DFT results

| formula | case | method | remark | transition-state energy (relative to the separated reactants) [eV] | activation barrier (from the adsorbed state) [eV] |
|---|---|---|---|---|---|
| a-SiO2 (4.1 OH/nm²) | reaction [C2H2N3]* + Ru(tmm)(CO)3 → [C2H2N3]Ru(tmm)(CO)2* + CO (Ru(tmm)(CO)3 = tricarbonyl(trimethylenemethane)ruthenium) at a full inhibitor layer of 1,2,4-triazole (bound by triazole + OH* → C2H2N3* + H2O; 3.4 per nm²), less one molecule per cell,, supercell area of 1.45 nm² | ωB97M-V//r2SCAN+rVV10 | not checked against measurements; from a constrained structure, not a true saddle; one patch of a glass that a learned potential made; the slab has a lower form | 1.36 | 2.06 |